{"formula": "clean Mo(110) + 4.8 F/nm²", "case": "recoil ejection of MoF2 from the surface, kick along the outward normal to the group MoF2 as a whole with ligands that it shared with its neighbours, which has 10 Mo-Mo and 4 F-Mo bonds to the surface and whose Mo lies 1.37 Å below the highest atom, 0.84 nm² cell at 0 K, one trajectory after a recoil of 10.04 eV", "xc": "r2SCAN molecular dynamics", "kinetic energy of the MoF2 along the normal (at 161.02 fs) [eV]": 1.12, "kinetic energy of the MoF2 along the normal (at 203.51 fs) [eV]": 0.84}
{"formula": "(0001) face of β-Si3N4 bearing 6.0 NH2 and 6.0 NH per 100 Å²", "case": "reaction N-SiMe(NMe2)2* + NH3 → N-SiMe(NH2)(NMe2)* + HNMe2 (co-reactant's ligand exchange; following N-H* + SiMe(NMe2)3 → N-SiMe(NMe2)2* + HNMe2; the grafted Si is bonded to one NH of the surface), 1.50 nm² cell", "xc": "r2SCAN+rVV10", "remark": "this method missed its lab check on barriers", "activation barrier (from the adsorbed state) [eV]": 1.67, "transition-state energy (relative to the separated reactants) [eV]": 1.23, "reverse barrier (from the adsorbed products) [eV]": 1.55}
{"formula": "α-quartz SiO2", "sg": "P3221", "case": "Tc on Si's site, charge 0, spin 1/2, about C2 symmetry", "xc": "r2SCAN on HSE06 geometries", "remark": "the ground state is unsure", "net spin on all the O atoms [electrons]": 0.23, "net spin on all the Si atoms [electrons]": 0.02, "net spin on all the Tc atoms [electrons]": 0.74}
{"formula": "reaction Ir(cod)(Cp)* → Ir(Cp)* + cod* on Ir(211) precovered with 7.7 O per nm²", "case": "1.82 nm² cell, cod: 1,5-cyclooctadiene", "xc": "harmonic transition-state theory on rev-vdW-DF2", "remark": "this method missed its lab check on clean surfaces' barriers; may be too fast, as any rise to the separated fragments isn't counted", "log10 of the forward rate constant in s⁻¹ (200 °C)": -4.7, "log10 of the forward rate constant in s⁻¹ (300 °C)": -1.4, "log10 of the forward rate constant in s⁻¹ (400 °C)": 0.9}
{"formula": "WC", "sg": "P-6m2", "case": "diffusion of interstitial sulfur, at rest S takes a site of C and pushes that atom out, in the fastest direction, within the (001) plane, under 1 bar of S2, as if the solution stayed dilute and no compound formed", "xc": "r2SCAN+rVV10 + harmonic transition-state theory on rescaled r2SCAN geometries and vibrations", "remark": "not checked against measurements; the small cell strains the saddle, raising its energy; a lower path may have been missed", "log10 of the permeability in atoms/(m s) (100 °C)": -110.5, "log10 of the permeability in atoms/(m s) (400 °C)": -53.5, "log10 of the permeability in atoms/(m s) (800 °C)": -27.1}
{"formula": "ordered Hf0.5Zr0.5O2", "sg": "Pc", "case": "tungsten on the hafnium site complexed with aluminum on the zirconium site, polar orthorhombic phase, Hf and Zr in alternate (001) planes, charge 0, spin 1/2, about C1 symmetry, nucleus: Hf with 7 O at 2.06 to 2.30 Å, 3.44 Å from the atom with the most spin", "xc": "r2SCAN on HSE06 geometries", "net spin on the atom (in its Voronoi cell) [electrons]": 0.004}
{"formula": "m-HfO2 (P21/c) with 3.12% Se on the anion sublattice", "case": "stress-free, Hf32O62Se2 cell", "xc": "r2SCAN+rVV10", "remark": "not checked against measurements", "Hill bulk modulus [GPa]": 181, "Hill shear modulus [GPa]": 100}
{"formula": "the gas-phase protolysis WH(NH2)Cp2 + NH3 → W(NH2)2Cp2 + H2", "xc": "transition-state theory with Eckart tunneling on ωB97M-V//ωB97X-D3(BJ)", "remark": "this method missed its lab check on rates", "log10 of the reaction probability per collision (100 °C, high-pressure limit)": -29.2, "log10 of the reaction probability per collision (200 °C, high-pressure limit)": -24.0, "log10 of the reaction probability per collision (300 °C, high-pressure limit)": -20.6, "log10 of the reaction probability per collision (400 °C, high-pressure limit)": -18.1}
{"formula": "N dangling bond backed by three Ga, with the N replaced by Se, near the SiO2/polar GaN interfaces", "case": "1.0 Å into the GaN from interface 2, the N face, (000-1), of GaN against SiO2", "xc": "HSE", "remark": "one site in one model; not checked against measurements", "passivation reaction energy (negative if exothermic) exchanging atoms with trigonal Se and N2 molecules (Fermi level at mid-gap of GaN) [eV]": -0.94}
{"formula": "GaN", "case": "fluorine in an interstitial position complexed with germanium on the gallium site, charge +1, spin 1/2, about C1 symmetry, nucleus: Ga with 4 N at 1.95 to 1.97 Å, 2.65 Å from the atom with the most spin", "xc": "DD-PBE0 on HSE06 geometries", "remark": "this charge is never the stable one; the isotropic part lacks core polarization", "isotropic ⁶⁹Ga hyperfine coupling a [MHz]": -31.0, "axial ⁶⁹Ga hyperfine coupling b (A∥ = a + 2b) [MHz]": 0.88}
{"formula": "TiSi2O6 (amorphous)", "case": "one HCl molecule", "xc": "transition-state theory on PBE0-D3(BJ) on r2SCAN+rVV10 geometries", "remark": "not checked against measurements; a learned potential made the glass; may hold only below about 10^5 Pa; for the intact gas, which may also react with the glass; uncertain by an order of magnitude or more; a real film may be far more permeable; in some cells counted from a lower form of the glass", "log10 of the permeability in mol/(m s Pa) (dilute gas, 25 °C, median over 5 cells)": -41.3}
{"formula": "non-crystalline Al2O3 with F, in reconstructed form", "case": "one impact of a neutral 35 eV Ar atom, incident along the normal, aimed at a point 0.1 Å from the highest Al atom, on a line that passes 0.84 Å from F 1.3 Å above the top and 0.10 Å from Al at the top, slab at 0 K, depths below the host's highest atom, negative above it", "xc": "r2SCAN molecular dynamics", "remark": "one trajectory, not a mean; a learned potential made the glass", "gain in potential energy (at 31.2 fs) [eV]": 8.53, "gain in potential energy (at 46.4 fs) [eV]": 11.10, "gain in potential energy (at 66.8 fs) [eV]": 16.30, "gain in potential energy (at 93.5 fs) [eV]": 18.31, "gain in potential energy (at 118.8 fs) [eV]": 16.26, "gain in potential energy (at 142.5 fs) [eV]": 16.36}